Calculated properties

α-cristobalite SiO2(101) with surface densities of 2.4 × 10^14 cm⁻² OSiMe3 and 2.4 × 10^14 cm⁻² OH, etch step (*O)Si(CH3)3 + HF(g) → (*O)SiF(CH3)2 + CH4(g) (HF replacing CH3), 1.63 nm² supercell by ωB97M-V//r²SCAN+rVV10 (remark: not checked against measurements) -> E_ads of the reactant prior to reaction (more negative = stronger binding) -0.36 eV, overall reaction energy, separated reactants to separated products -1.72 eV, E_rxn at the best site found, isolated reactants to isolated products -1.92 eV, final-state energy before desorption, relative to the separated reactants -1.90 eV